[r²SCAN] N vacancy with added H near the interface of Si₃N₄ on the polar faces of GaN, 1.4 Å into the amorphous Si3N4 from interface 2, the N face, (000-1), of GaN against Si3N4 (remark: one site in one model; one charge is only metastable; the passivant doesn't stay bonded at the defect; its depth differs with its charge; the same calculation in HSE06 missed its lab check): Et − Ev (+2/+1), GaN = 3.60 eV